Calculated properties

According to mBEEF, Cu3Au-type PdCu3 has a D(E) averaged from about 0.2 eV below to about 0.2 eV above EF of 0.374 states/eV per atom and an average band velocity magnitude at EF of 7.115 10⁵ m/s.
At the r²SCAN level, Ba3Mn2O5 (Immm) (cell parameters taken from Ba3Cu2O5) shows an avg. NN distance rNN of 2.183 Å and a mean bond length between the Mn site and its 4 nearest neighbours of 1.990 Å.
At the r²SCAN level, Ag3AlGa2S6 (P31c) (+1.6% axial strain in the [11-20] direction) (remark: doubtful: the result may have an error that comes from the set-up or the analysis) shows an effective mass of electrons of 0.40 m_0.
According to PBEsol, CrFeIr2 (Pmmm) (remark: doubtful: it relaxed to a cell whose proportions differ from the given one's by over 8%) has a cell volume per atom of 13 Å3/atom.